Calculated properties

compound & space group & system & method & remark & highest optical phonon frequency at Γ [cm⁻¹] \\
\hline
C22H8NiO6S12 & P21/c & at 1.5 GPa & rVV10 & without LO-TO splitting & 3165 \\
MnLaSiN & P4/nmm & - & PBEsol & without LO-TO splitting & 723 \\
Cs3SO4Cl & P-43m & - & PBEsol & without LO-TO splitting & 1006 \\
CaSn2Se3 & P-3m1 & - & SevenNet-0 (machine-learned potential) & without LO-TO splitting & 187 \\